Computed values

Formula  Space group  Case  Method  Remark  Result
beta-Ga2O3  -  S dopant on an O site adjacent to the Ga vacancy, Ga site: 4-fold O coordination, mean distance 1.84 Å, O site: 3-fold Ga coordination, mean distance 1.87 Å, net moment 0 μB (q = +1) and 1 μB (q = 0)  r2SCAN  one charge is never the lowest (negative U); the same atoms are lower as another defect; it has rearranged away from the named sites; the host also self-traps holes; such energies were too low in their lab check  classical (Franck-Condon) emission energy for radiative hole capture at charge 0 0.46 eV
hydroxylated α-cristobalite SiO2(101) with 4.9 single silanols per nm²  -  reaction O-Zr(NMe2)3* + O3 → O-Zr(NMe2)2(NMeCH2-OOOH)* (oxidant's insertion; following O-H* + Zr(NMe2)4 → O-Zr(NMe2)3* + HNMe2; the grafted Zr is bonded to one O and one OH of the surface), 1.63 nm² surface cell  rev-vdW-DF2//r²SCAN+rVV10  not checked against measurements; the starting surface has a lower form  energy of the product at the best site found, relative to the separated reactants -2.53 eV
vitreous GeSe2  -  reaction Se-Se + H2S → Se-SH + H-Se of one molecule with one Se-Se bond, lowest identified by screening such bonds  rev-vdW-DF2 on r²SCAN+rVV10 geometries  barely checked against measurements; a learned potential made the glass; probably about 0.2 eV too low, to judge by coupled cluster on molecules; a higher saddle may lie on the way  energy of the transition state with respect to the separated reactants (free molecule and glass) 0.60 eV
amorphous Ga-Zn oxide (Ga:Zn = 1:5)  -  Zn atom (bonded to 4 O; 3.63 Å from the defect) at an O vacancy holding one H (charge -1; as H on metal; the missing O was bonded to 2 Ga and 1 Zn; nearest metals Ga at 1.4 Å, Ga at 1.6 Å, Zn at 1.7 Å, Zn at 3.2 Å and Zn at 3.3 Å)  r2SCAN  such values missed their lab check; a learned potential made the glass; it may ionize in a larger cell; metals trap two of the electrons, and in HSE06 such forms are almost never as stable as charge +1  C_Q(⁶⁷Zn) 23.9 MHz; quadrupolar asymmetry parameter η_Q 0.60
step Ir(acac)3* → Ir(CH3C(O)CC(CH3)O)(acac)2* + H* on an Ir(211) slab carrying 5.5 preadsorbed H per nm²  -  1.82 nm² cell, acac: acetylacetonate  harmonic transition-state theory on rev-vdW-DF2  this method missed its lab check on clean surfaces' barriers; may be too fast, as any rise to the separated fragments isn't counted  log10(k_f/s⁻¹) at 200 °C 4.9; log10(k_f/s⁻¹) at 300 °C 6.4; log10(k_f/s⁻¹) at 400 °C 7.5
InAl3P4 (indium aluminum phosphide)  P-43m  Li dopant on an Al site, ordered alloy, at the chemical-potential limit that minimizes the defect formation energy, μ_Li = -1.19 eV and μ_Al = -1.38 eV referenced to the elements  r²SCAN with HSE06 band edges + a polaron self-interaction correction  not checked against measurements  formation energy in the -1 charge state with the Fermi level at the valence band maximum 3.17 eV
H2O2* → OOH* + H* on Rh(111) already carrying 6.0 × 10¹⁴ Cl adatoms/cm²  -  surface cell area 1.01 nm²  r²SCAN+rVV10//rev-vdW-DF2  the same calculation in rev-vdW-DF2 missed its lab check on clean surfaces' barriers; any barrier to entering the layer is left out; the slab's lower magnetic state isn't used  saddle-point energy with respect to the gaseous reactant -0.05 eV
zircon-type ZrSiO4  -  La dopant on a Zr site adjacent to a H interstitial, charge +1, spin 1/2, about C1 symmetry, nucleus: Zr with 8 O at 2.06 to 2.30 Å, 2.22 Å from the atom with the most spin  PBEsol on HSE06 geometries  this charge is never the stable one  ⁹¹Zr nuclear quadrupole coupling constant (NQCC) -21.6 MHz; Voronoi spin population of the atom -0.008 electrons
amorphous In-Ga-Zn-O (In:Ga:Zn = 10:1:1)  -  O atom (bonded to 2 In and 2 Zn at 1.92 to 2.24 Å), quenched, defect-free, sample ID 6  r²SCAN with semicore states  such values missed their lab check; a learned potential made the glass  NQCC C_Q for ¹⁷O 1.56 MHz
aqueous cleavage of the Si-O bond of Si(OH)3-OSO2OH (a cluster model of SiO2 in sulfuric acid) by H2PO4⁻  -  3 extra explicit H2O, [etchant] = 1 M, associative pathway  ωB97M-V/SMD//B3LYP-D4  this method missed its lab check  effective activation Gibbs energy at 25 °C (maximum rise above the lowest preceding minimum, reactants included) 27.2 kJ/mol; log10 of the Eyring rate constant per bond (s⁻¹) at 25 °C and 1 M etchant 8.0
MoOCl4* → MoOCl3* + Cl* on H-precovered, Si-terminated tetragonal MoSi2(112) (7.3 H/nm²)  -  surface cell area 1.24 nm²  rev-vdW-DF2  this method missed its lab check on clean surfaces' barriers; the layer rearranges into a higher form than its reference, and a lower one may exist; the saddle has no imaginary mode on a rigid slab; the surface itself rearranges  activation energy from the adsorbed reactant 0.29 eV
rutile GeO2  -  Al dopant on a Ge site adjacent to an Al dopant on a Ge site, charge -1, spin 1/2, about Cs symmetry, nucleus: O with 3 Ge at 1.89 to 1.90 Å, 2.66 Å from the atom with the most spin, mean of 2 alike  HSE06  -  smallest-magnitude principal value of the ¹⁷O hyperfine tensor 1.48 MHz; ¹⁷O principal hyperfine coupling constant (middle by magnitude) 1.79 MHz; ¹⁷O principal hyperfine coupling constant (largest in magnitude) -11.1 MHz; core spin-polarisation contribution to A_iso(¹⁷O) 3.20 MHz
InGaZnO4 quenched into the amorphous state at 270 K ps⁻¹  -  O atom (bonded to 1 In, 2 Ga and 1 Zn; 2.62 Å from the defect) at an O vacancy holding one H (charge -1; as H on metal; the missing O was bonded to 1 In, 1 Ga and 2 Zn; nearest metals Ga at 1.7 Å, Zn at 1.9 Å, In at 2.1 Å, Zn at 2.2 Å and Zn at 3.4 Å)  r2SCAN  such values missed their lab check; a learned potential made the glass; metals trap two of the electrons, and in HSE06 such forms are almost never as stable as charge +1  NQCC C_Q for ¹⁷O -2.85 MHz; quadrupolar asymmetry parameter η_Q 0.47
an O vacancy with added Cl near the interface of amorphous HfO2 on amorphous SiO2  -  1.2 Å into the amorphous HfO2 from interface 1  HSE06  one site in one model; includes a wider rearrangement of the stack; not checked against measurements  binding energy of Cl relative to a free Cl atom (positive if bound), charge state +1 before and after binding 4.91 eV
amorphous ternary oxide containing indium and zinc in a mole ratio of 1 to 5  -  Zn atom (bonded to 4 O; 3.71 Å from the defect) at an O vacancy (charge +2; the missing O was bonded to 4 Zn; nearest metals Zn at 1.7 Å, Zn at 2.4 Å, Zn at 2.7 Å, Zn at 2.9 Å and In at 3.1 Å)  r2SCAN  not checked against measurements; a learned potential made the glass; includes a lasting rearrangement of the glass; without the cell's charged background, about 0.2 eV higher per unit of positive charge; with the core hole its sign may differ  ΔE_B(Zn 1s, initial state) with respect to the pristine-film Zn average 0.09 eV; initial-state Zn 1s core-level shift (CLS) from the same atom's binding energy in the pristine structure 0.25 eV
amorphous ternary oxide containing indium and gallium in a mole ratio of 1 to 5  -  O atom (bonded to 1 In and 2 Ga; 3.82 Å from the defect) at an O vacancy holding one H (charge -1; as H on metal; the missing O was bonded to 1 In and 2 Ga; nearest metals Ga at 1.3 Å, Ga at 1.8 Å, In at 2.4 Å, Ga at 3.1 Å and Ga at 3.6 Å)  LAK on r²SCAN geometries  such values missed their lab check; a learned potential made the glass; the structure isn't a minimum in HSE06; it may ionize in a larger cell; metals trap two of the electrons, and in HSE06 such forms are almost never as stable as charge +1  NQCC C_Q for ¹⁷O 5.40 MHz